DFT results

| Compound | System | Theory | Remark | Result |
|---|---|---|---|---|
| Si0.5Ge0.5(100) surface with OH bound to the Si atom and H to the Ge atom of each dimer, on alternating sides of the row | surface Ge atom (bonded to H and 3 Si; 1.6 Å below the surface's top heavy atom) | r2SCAN+rVV10 | one random arrangement of the alloy | bond distance R(Ge–H) 1.54 angstrom; shortest Ge–Si bond length 2.40 angstrom; longest Ge–Si bond 2.46 angstrom |
| bare CoSi2(111), ending in a Si-Co-Si trilayer | Ge atom (in GeH2; bonded to 2 H, and to Co and Si of the surface) of reacted GeH4 (split into GeH2 (on Co and Si) and 2 × H (on Si)), coverage 0.91 per nm² | r2SCAN+rVV10 | other products may be lower | bond distance R(Ge–H) 1.53 angstrom; distance from adsorbate Ge to the bonded surface Co atom 2.29 angstrom; distance from adsorbate Ge to the bonded surface Si atom 2.53 angstrom; height above the topmost non-hydrogen atom of the adsorbate-free surface 1.7 angstrom |